With DFT-r2SCAN, we obtain for Fe5Si2B [#140] a largest atomic moment of 2.34 μB, a magnetisation of 0.00 T, a size of the spin polarisation at Fermi level of 0.00 % and a lead of parallel spins over the best other order of -5 meV per magnetic atom.
Calculations on MnTiSe4 (manganese titanium selenide) [#10] with r2SCAN+rVV10 (remark: the magnetic order is undecided) yield a largest atomic moment of 3.25 μB, a magnetisation of 0.27 T, a size of the spin polarisation at Fermi level of 76 % and a lead of parallel spins over the best other order of 2 meV per magnetic atom.
Calculations on WMnP2 (tungsten manganese phosphide) [#194] with DFT-r2SCAN yield a largest atomic moment of 2.72 μB, a magnetisation of 0.00 T, a size of the spin polarisation at Fermi level of 0.00 % and a lead of parallel spins over the best other order of -31 meV per magnetic atom.
Calculations on Eu2CoAl4Si2 (europium cobalt aluminum silicide) [#139] with DFT-r2SCAN yield a largest atomic moment of 6.74 μB, a magnetisation of 0.00 T, a size of the spin polarisation at Fermi level of 0.00 % and a lead of parallel spins over the best other order of -9 meV per magnetic atom.
Calculations on NiMn2N2 [I4/mmm] with DFT-r2SCAN yield a largest atomic moment of 3.21 μB, a magnetisation of 0.03 T, a size of the spin polarisation at Fermi level of 0.00 % and a lead of parallel spins over the best other order of -153 meV per magnetic atom.
With r2SCAN+rVV10, we obtain for Gd3AlO6 (gadolinium aluminum oxide) [#36] (remark: the magnetic order is undecided) a largest atomic moment of 6.85 μB, a magnetisation of 0.60 T and a lead of parallel spins over the best other order of -4 meV per magnetic atom.
With r2SCAN+rVV10, we obtain for Ag32Sn7TcSe32 (silver tin technetium selenide) [#8] (remark: the magnetic order is undecided) a largest atomic moment of 1.75 μB, a magnetisation of 0.00 T and a lead of parallel spins over the best other order of -1 meV per magnetic atom.
Calculations on Hf6IrMo11O48 (hafnium iridium molybdenum oxide) [#8] with r2SCAN+rVV10 (remark: the magnetic order is undecided) yield a largest atomic moment of 0.29 μB, a magnetisation of 0.01 T and a lead of parallel spins over the best other order of 0.0 meV per magnetic atom.
With DFT-r2SCAN, we obtain for V15FeC8 [Cm] a largest atomic moment of 2.32 μB, a magnetisation of 0.11 T, a size of the spin polarisation at Fermi level of 3 % and a lead of parallel spins over the best other order of 5 meV per magnetic atom.
With DFT-r2SCAN, we obtain for GdMg2Sn [P4/mmm] a largest atomic moment of 7.29 μB, a magnetisation of 0.00 T, a size of the spin polarisation at Fermi level of 0.00 % and a lead of parallel spins over the best other order of -46 meV per magnetic atom.
Calculations on TiRu7O16 (titanium ruthenium oxide) [#71] with DFT-r2SCAN yield a largest atomic moment of 0.91 μB, a magnetisation of 0.09 T and a size of the spin polarisation at Fermi level of 2 %.
Calculations on CrTa2S6 (chromium tantalum sulfide) [#162] with r2SCAN+rVV10 yield a largest atomic moment of 2.47 μB, a magnetisation of 0.13 T, a size of the spin polarisation at Fermi level of 98 % and a lead of parallel spins over the best other order of 6 meV per magnetic atom.
Calculations on KCrF6 (potassium chromium fluoride) [#148] with r2SCAN+U (remark: the magnetic order is undecided) yield a largest atomic moment of 0.87 μB, a magnetisation of 0.11 T and a lead of parallel spins over the best other order of 0.0 meV per magnetic atom.
With DFT-r2SCAN, we obtain for Sc2V3O8 (scandium vanadium oxide) [#12] a largest atomic moment of 1.38 μB, a magnetisation of 0.00 T and a lead of parallel spins over the best other order of -15 meV per magnetic atom.
With r2SCAN+rVV10, we obtain for Sc3VO6 [R-3] (remark: the magnetic order is undecided) a largest atomic moment of 1.52 μB, a magnetisation of 0.20 T and a lead of parallel spins over the best other order of 1 meV per magnetic atom.
Calculations on LuTiSi (lutetium titanium silicide) [#129] with DFT-r2SCAN yield a largest atomic moment of 0.65 μB, a magnetisation of 0.10 T, a size of the spin polarisation at Fermi level of 32 % and a lead of parallel spins over the best other order of 15 meV per magnetic atom.